Computed values

crystal	space group	theory	theoretical bandgap energy [eV]	measured
zinc-blende GaAs	F-43m	GW (G0W0 from PBE)	1.22	band gap 1.42 eV (300 K, bulk)
ordered Sc₀.₅In₀.₅N	R-3m	GGA-PBE	1.90	-